| Crystal | Space group | Case | Functional | Remark | Result |
|---|---|---|---|---|---|
| Cs₂MgCl₄(100) surface | I4/mmm, tetragonal | 5.1 Å thick film | MVS | - | ionisation energy 6.33 eV |
| PtSSe | C2/m, monoclinic | - | BEEF-vdW | doubtful: it includes the strain energy of another functional's geometry | formation energy -0.31 eV/atom |
| La₂Pt₃AuSi₄ | P4̄m2, tetragonal | neutral La interstitial, 30-atom cell, μi = μi(pure element) | HSE06 | doubtful: it includes the strain energy of another functional's geometry | E_form 4.61 eV |
| HfPt₂S₆ | R3̄, rhombohedral | nanosheet, 3-layer-thick film | LDA | - | theoretical energy band gap 1.26 eV |
| Sc₂ZrN₂(112̄0) surface | R3̄m, rhombohedral | 6.4 Å thick film | PBEsol | - | DOS within ~0.2 eV of EF 0.673 states/eV per atom |
| cubic Laves phase GdIr₂ | - | substitutional Lu on the Gd site, 1 out of 8 | r2SCAN | - | ΔE_sub -0.09 eV |
| CdSnO₂(100) surface | P2₁/m, monoclinic | 11.9 Å thick film | PBEsol | - | surface energy γ 0.63 J m-2 |
| La6Bi3SbTe2 | C2/m | neutral Bi vacancy (site 2 of 2), 36-atom cell | MGGAC | - | DOS within ~0.4 eV of EF 0.436 states/eV per atom |
| GaAl₃N₂P₂(010) surface | Cm, monoclinic | 6.9 Å thick film | PBEsol | - | theoretical direct band gap 1.497 eV |
| NiCu₃Ag₃Zn | Amm2, orthorhombic | - | mBEEF | - | DOS within ~0.4 eV of EF 0.352 states/eV per atom |
| Y₂FeCo₃(101̄0) surface | P6₃/mmc, hexagonal | 8.8 Å thick film | optPBE-vdW | doubtful: it includes the strain energy of another functional's geometry | surface energy γ 1.44 J m-2 |
| BaCdS₂(001) surface | Pnma, orthorhombic | 20.7 Å thick film | PBEsol | - | ionisation energy 5.85 eV |
| Ca₂Sc₂Sb₂P | I4/mmm, tetragonal | - | PBEsol | - | C33 122.6 GPa; C44 18.75 GPa; Poisson's ratio νH in the Hill approximation 0.261; longitudinal acoustic velocity (polycrystalline average) 4.974 km/s; S-wave velocity of the polycrystalline material 2.830 km/s; θD from the mean sound velocity 314.4 K |
| Sc₅SeS₅ | C2/m, monoclinic | - | v2-sregTM | - | theoretical energy band gap 0.00 eV |
| Na₄UO₅(001) surface | I4/m, tetragonal | 4.6 Å thick film | r2SCAN+rVV10 | - | electron affinity (EA) 2.09 eV |
| celestine (SrSO₄) | - | (001) face, 6.9 Å thick film | PBEsol | - | electron affinity (EA) 1.88 eV |